r2SCAN gives InP (F-43m) with Ga on 1.56% of the In sites (3.1×10²⁰ cm⁻³) (periodic array of neutral dopants, at the undoped r2SCAN+rVV10 lattice, site symmetry -43m) (remark: not checked against measurements) an average bond length around Ga of 2.402 Å, a Ga displacement from the substitutional site of 0.00 Å and a mean nearest-neighbour distance at the substitution site in the pristine host of 2.549 Å.

r2SCAN predicts that ZnTe (F-43m) with a substitutional gallium concentration of 1.1×10²¹ cm⁻³ (6.25% of the zinc sublattice) (periodic array of neutral dopants, at the undoped r2SCAN+rVV10 lattice, site symmetry -43m) (remark: not checked against measurements) has an average bond length around Ga of 2.758 Å, a Ga displacement from the substitutional site of 0.00 Å, a spin magnetic moment per dopant atom of 0.92 Bohr magnetons and a mean nearest-neighbour distance at the substitution site in the pristine host of 2.633 Å.